## (2 1 0) Rb2CsSiF7 surface (space group P4/mbm, No. 127), outermost layer CsF (out of CsSiF), subsurface 2 F, Rb, F, Rb, Si (out of CsSiF), F and F, from the bulk band edges
HSE06 results
electron affinity: -1.0 eV

## witherite (BaCO3), (1 0 1) surface, outermost layer 2 O, subsurface BaC, from the bulk band edges
r2SCAN results
electron affinity: 0.3 eV

## Cs2PoI6 (space group Fm-3m), (111) surface, ending in CsI3 over Po, from the bulk band edges
HSE06 results
electron affinity: 4.1 eV

## MgCd2ZnTe4 (space group I-4), (001) surface, ending in Cd (out of MgCd) over 2 Te, from the bulk band edges
r2SCAN+rVV10 results
electron affinity: 3.7 eV

## (0 1 0) SiNF surface (space group Pmn21, No. 31), outermost layer F, subsurface Si, from the bulk band edges
r2SCAN+rVV10 results
electron affinity: 2.6 eV

## (1 1 0) Al2Cu2Se3S surface (space group C2, No. 5), outermost layer S, subsurface Al, from the bulk band edges
HSE06 results
electron affinity: 3.7 eV

## (1 0 0) ZrBaSi2O7 surface (space group P21/c, No. 14), outermost layer O, subsurface O and Si, from the bulk band edges
r2SCAN results
electron affinity: 1.8 eV

## (0 0 1) Ruddlesden-Popper Zn2K3F7 surface, outermost layer F, subsurface K, from the bulk band edges
r2SCAN results
electron affinity: 0.7 eV